Simulation summary

Formula & Symmetry & Method & Result \\
\hline
Ba2ZnAl4Si3 & P-4m2 & r2SCAN meta-GGA & Zn NQCC (absolute value) 15.5 MHz; Zn NQR frequency ν_NQR (highest line) 4.64 MHz \\
CaZrTeO6 & P-31c & r2SCAN meta-GGA & Zr NQCC (absolute value) 40.6 MHz; Zr NQR frequency ν_NQR (highest line) 12.2 MHz; V_zz at the Te nucleus 1.55 ×10²¹ V/m²; asymmetry parameter η of the Te EFG tensor 0.00; V_zz at the O nucleus 9.96 ×10²¹ V/m²; asymmetry parameter η of the O EFG tensor 0.21 \\
thorium orthogermanate & I41/a & r2SCAN meta-GGA & Ge NQCC (absolute value) 24.1 MHz; Ge NQR frequency ν_NQR (highest line) 4.02 MHz; V_zz at the O nucleus 9.48 ×10²¹ V/m²; asymmetry parameter η of the O EFG tensor 0.25; O NQCC (absolute value) 5.87 MHz; O NQR frequency ν_NQR (highest line) 1.74 MHz \\
YCI & C2/m & r²SCAN+rVV10 & I NQCC (absolute value) 137 MHz; I NQR frequency ν_NQR (highest line) 40.4 MHz \\
MoNiPt6 & C2/m & r2SCAN meta-GGA & Ni NQCC (absolute value) 25.1 MHz; Ni NQR frequency ν_NQR (highest line) 13.0 MHz \\
MgNiCo5O12 & P1 & r²SCAN+U+rVV10 & Ni NQCC (absolute value) 11.3 MHz; Ni NQR frequency ν_NQR (highest line) 5.90 MHz \\
KCa12Si4O18(SO4)2F & R-3m & r2SCAN meta-GGA & S NQCC (absolute value) 1.64 MHz; S NQR frequency ν_NQR (highest line) 0.821 MHz; V_zz at the F nucleus -0.94 ×10²¹ V/m²; asymmetry parameter η of the F EFG tensor 0.00 \\
Li2AgBrCl2 & Cmc21 & r2SCAN meta-GGA & Cl NQCC (absolute value) 6.66 MHz; Cl NQR frequency ν_NQR (highest line) 3.33 MHz \\
FrPaAs2 & R-3m & r²SCAN+rVV10 & As NQCC (absolute value) 34.5 MHz; As NQR frequency ν_NQR (highest line) 17.2 MHz \\
Sr2Au4InGa3 & P-4m2 & r2SCAN meta-GGA & In NQCC (absolute value) 127 MHz; In NQR frequency ν_NQR (highest line) 21.2 MHz \\
Na2GeSiS4 & Pmn21 & r2SCAN meta-GGA & Ge NQCC (absolute value) 68.7 MHz; Ge NQR frequency ν_NQR (highest line) 10.7 MHz; V_zz at the Si nucleus 2.03 ×10²¹ V/m²; asymmetry parameter η of the Si EFG tensor 0.71 \\
Cs2ZrBr4F2 & C2/m & r²SCAN+rVV10 & Zr NQCC (absolute value) 85.7 MHz; Zr NQR frequency ν_NQR (highest line) 25.7 MHz; V_zz at the Br nucleus 14.3 ×10²¹ V/m²; asymmetry parameter η of the Br EFG tensor 0.45; Br NQCC (absolute value) 107 MHz; Br NQR frequency ν_NQR (highest line) 55.2 MHz \\
MnCu8Zn6 & R-3 & r2SCAN meta-GGA & Zn NQCC (absolute value) 10.2 MHz; Zn NQR frequency ν_NQR (highest line) 2.78 MHz \\
InGaF4 & C2/m & r2SCAN meta-GGA & Ga NQCC (absolute value) 26.9 MHz; Ga NQR frequency ν_NQR (highest line) 13.4 MHz \\
Gd2Mo2C3 & C2/m & r2SCAN meta-GGA & Mo NQCC (absolute value) 9.76 MHz; Mo NQR frequency ν_NQR (highest line) 2.87 MHz \\
CsHB2P2O9 & P21/c & r2SCAN meta-GGA & H NQCC (absolute value) 0.118 MHz; H NQR frequency ν_NQR (highest line) 0.094 MHz \\